Computed values

tetragonal AgAuZnGeSe4 in #82 by MS0 (remark: doubtful: the cell and its end members may not have kept one structure) -> excess enthalpy over a mechanical mixture of I-4 Ag2ZnGeSe4 and I-4 Au2ZnGeSe4 0.216 meV/atom